First-principles data

Within r2SCAN meta-GGA, double perovskite Ca₂ScSbO₆ is found to have a formation enthalpy of -3.0 eV atom⁻¹.

orthorhombic intermetallic YAuAl (Pnma) was studied in DFT (PBE), where its formation enthalpy equals -0.8 eV atom⁻¹.

Within r2SCAN meta-GGA, tetragonal thorium nickel silicide (ThNi₈Si₅) (I4/mcm) is found to have a formation enthalpy of -0.6 eV atom⁻¹.

Within r2SCAN meta-GGA, melilite-type Ba₂MnSi₂O₇ is found to have a formation enthalpy of -3.0 eV atom⁻¹.